DFT results

We ran r2SCAN on HSE06 geometries on a Fe dopant on a Hf site in ordered Hf$_{0.5}$Zr$_{0.5}$O$_2$ (space group Pc, no. 7) (polar orthorhombic phase, Hf and Zr in alternate (001) planes, charge -1, spin 5/2, about C1 symmetry, nucleus: Hf with 7 O at 2.03 to 2.30 Å, 3.71 Å from the atom with the most spin) and found that its net spin on the atom (in its Voronoi cell) is 0.005 electrons.

We ran ωB97M-V/SMD//B3LYP-D4 on Ge–Sn bond cleavage in GeH$_3$-SnH$_3$ (a cluster model of GeSn) by HF$_2$⁻ in aqueous solution (3 extra explicit H2O, [etchant] = 1 M, direct route, no adduct) (remark: this method missed its lab check; no saddle was found, so a constrained structure stands in for it) and found that its electronic energy of the first transition state relative to the separated reactants (Ge-F forms and Ge-Sn breaks) is 72.9 kJ/mol and its electronic energy of the second transition state relative to the separated reactants (Ge-O forms) is 73.2 kJ/mol.

When the gas-phase insertion SiH2Cl2 + SiCl2 → SiHCl2SiHCl2 is calculated with transition-state theory with Eckart tunneling on PBE0-D3(BJ)//ωB97X-D3(BJ) (remark: the same calculation in ωB97M-V missed its lab check on rates; may be far slower at low pressure), the log10 of the rate constant in cm³ molecule⁻¹ s⁻¹ (100 °C, high-pressure limit) is -21.2, the log10 of the rate constant in cm³ molecule⁻¹ s⁻¹ (200 °C, high-pressure limit) is -19.8, the log10 of the rate constant in cm³ molecule⁻¹ s⁻¹ (300 °C, high-pressure limit) is -18.8 and the log10 of the rate constant in cm³ molecule⁻¹ s⁻¹ (400 °C, high-pressure limit) is -18.1.

When the gas-phase reaction Al(tBu)Cl2 → AlCl2 + tBu is calculated with a collision-limit estimate on r2SCAN-D4//PBE0-D3(BJ) (remark: not checked against measurements), the log10 of an upper bound on the high-pressure rate constant in s⁻¹ (200 °C) is -9.5, the log10 of an upper bound on the high-pressure rate constant in s⁻¹ (300 °C) is -4.5 and the log10 of an upper bound on the high-pressure rate constant in s⁻¹ (400 °C) is -1.1.